compound & case & theory & remark & result \\
\hline
SiCl2(ads) on Cu(111) & - & rev-vdW-DF2 & - & minimum adsorbate–surface Si–Cu distance 2.29 Å; length of the Cl–Si bond in the adsorbed state 2.09 Å \\
InGaZnO4 in the amorphous phase & Ga atom (bonded to 4 O; 3.65 Å from the defect) at an O vacancy (charge 0; the missing O was bonded to 2 In and 1 Zn; nearest metals In at 1.7 Å, In at 2.0 Å, Zn at 2.6 Å, Ga at 3.4 Å and Ga at 3.7 Å) & r2SCAN & such values missed their lab check; a learned potential made the glass & C_Q(⁷¹Ga) 20.7 MHz; electric field gradient asymmetry parameter 0.79 \\
c-CCCH2CHCHCHCH2CH/Rh(111) & - & rev-vdW-DF2 & - & minimum adsorbate–surface C–Rh distance 2.02 Å; longest C-C bond length in the adsorbate 1.54 Å \\
Mo(110) (clean surface) & reaction Mo(NMe2)4 → Mo(NMe2)3* + NMe2* (Mo(NMe2)4 = tetrakis(dimethylamido)molybdenum) at a full inhibitor layer of butanethiol (bound by BuSH → C4H9S* + ½ H2; 5.9 per nm²), less one molecule per cell,, 1.54 nm² slab cell, gas phase at 10 Pa & transition-state theory on rev-vdW-DF2//r2SCAN+rVV10 & not checked against measurements; from a constrained structure, not a true saddle; its electronic state is in doubt; the final products' energy is unknown; with estimated vibrations & log₁₀ of the net reaction rate per surface site (s⁻¹) at 150 °C, side reactions ignored -75.0; log₁₀ of the net reaction rate per surface site (s⁻¹) at 250 °C, side reactions ignored -61.7; log₁₀ of the net reaction rate per surface site (s⁻¹) at 350 °C, side reactions ignored -52.6 \\
amorphous Si3N4 with surface densities of 4.3 NH2 and 4.3 NH per nm² & reaction Ru(tmm)(CO)3 → Ru(tmm)(CO)2* + CO (Ru(tmm)(CO)3 = tricarbonyl(trimethylenemethane)ruthenium) at a full inhibitor layer of butyltrihydroxysilane (bound by Si(nBu)(OH)3 + NH2* → SiC4H11O3* + NH3; 3.4 per nm²), 1.16 nm² slab cell, gas phase at 10 Pa & transition-state theory on rev-vdW-DF2//r2SCAN+rVV10 & not checked against measurements; from a constrained structure, not a true saddle; its edge-sharing tetrahedra may be unusually reactive; one patch of a glass that a learned potential made; the final products' energy is unknown; the slab has a lower form; with estimated vibrations & log₁₀ of the net reaction rate per surface site (s⁻¹) at 150 °C, side reactions ignored -51.1; log₁₀ of the net reaction rate per surface site (s⁻¹) at 250 °C, side reactions ignored -41.4; log₁₀ of the net reaction rate per surface site (s⁻¹) at 350 °C, side reactions ignored -34.8 \\
methylated a-SiO2 (SiOCH model, 2.8 Si-CH3/nm², 1.4 OH/nm²) after the reaction O-H* + MoOCl4 → O-MoOCl3* + HCl & H2 adsorbed, 1.45 nm² slab cell, gas phase at 10 Pa & transition-state theory on ωB97M-V//r2SCAN+rVV10 & not checked against measurements; one patch of a glass that a learned potential made; the reference surface relaxed to a lower form; the slab may have a lower form & log10(equilibrium coverage) of the molecularly adsorbed species at 250 °C, as a fraction of sites and with reactions neglected -7.2 \\
(110)-oriented SrTiO3/CaHfO3 perovskite superlattice & alternating 1 and 1 cation planes, zero stress & HSE06 on r2SCAN+rVV10 geometries & not checked against measurements & energy measured from the phase-separated perovskites 0.5 SrTiO3 + 0.5 CaHfO3 89.6 meV per formula unit \\
cleavage of the MnBr–Br bond in gas-phase MnBr2 & - & PBE0-D3(BJ)//ωB97X-D3(BJ) & not checked against measurements & 0 K bond dissociation energy 3.90 eV \\
P21/c ZrO2 with N substituting on 3.12% of anion sites, charge-balanced by O vacancies at 1.56% site concentration & pseudomorphic to the polar phase's (111) plane biaxially strained by +2%, adopting its own minimum-energy orientation, Zr32O61N2 cell & r2SCAN+rVV10 & - & mass density 5.973 g cm⁻³; effective polar phonon frequency 342 cm^-1 \\
NH3 on Ru(0001) with preadsorbed ethylbenzene (1.3 molecules/nm²) & 1.59 nm² cell, PhEt: ethylbenzene & r2SCAN+rVV10//rev-vdW-DF2 & the same calculation in rev-vdW-DF2 missed its lab check on clean surfaces & energy of adsorption (negative = exothermic) -1.10 eV \\
fluorinated β-Ga2O3(010), with 11.6 F per nm² & reaction Ga* + 3 F* + 2 PMe3(g) → Ga vacancy + GaF3(PMe3)2(g) at a top Ga atom (originally bonded to 3 F and 2 O), 1.37 nm² cell & HSE06-D3(BJ)//r2SCAN+rVV10 & not checked against measurements; the surface is metastable, as it has a lower form & overall reaction energy per removed atom 1.85 eV \\
otherwise clean Si(001)-2×1 with one Ga atom in the nearest like top site not bonded to the site & reaction H* + H* → H2(g) (recombinative desorption) at neighbouring atoms of two dimers in one row (Si-H and Si-H), surface cell area 2.36 nm² & r2SCAN+rVV10 & this method missed its lab check on barriers; a bare dimer is flat rather than buckled in some state & ΔE‡ 2.24 eV; reverse activation barrier measured from the adsorbed final state 0.11 eV \\
SiHBr3(ads) → SiBr3(ads) + H(ads) on TiSi(210) (Si termination, b < c < a setting) & - & rev-vdW-DF2 & it probably has a faster way to split & stretched Si-H bond length in the TS geometry (bond breaking) 1.78 Å; ν‡ (magnitude of the imaginary frequency, fixed slab) 40 cm^-1; net Bader charge on the adsorbate in the activated complex -0.95 e; E_ZPE(TS) − E_ZPE(IS) -0.04 eV \\
O⁺ fragment ion production via e⁻ + TeO3 → TeO2 + O⁺ + 2e⁻ in the gas phase & - & ωB97M-V//ωB97X-D3(BJ) & not checked against measurements & thermodynamic threshold (T = 0 K) 15.48 eV \\
baddeleyite-type hafnium(IV) oxide & Li hopping between interstitial positions, path: the lowest for long-range travel within one plane, charge +1 & r2SCAN & not checked against measurements & lowest principal value of the elastic dipole difference, saddle point minus orientation-averaged ground state (positive = expansive) -5.3 eV; intermediate principal value of the saddle-point elastic dipole tensor relative to the orientation-averaged ground state (positive = expansive) 7.7 eV; largest principal value of the saddle-point elastic dipole tensor relative to the orientationally averaged ground-state dipole tensor (positive for lattice expansion) 10.2 eV \\
4-atom W cluster on TiN(111), with a full layer of O in the places of the next N, and H on one O in three & lowest-energy structure found, unreacted with the surface & PBEsol & the same calculation in r2SCAN+rVV10 missed its lab check; a much lower form may have been missed; rests on an intact structure that is metastable against reacting with the surface; the program warned about an electronic state; an idealized termination & energy cost of splitting off one atom as an isolated adatom 2.85 eV \\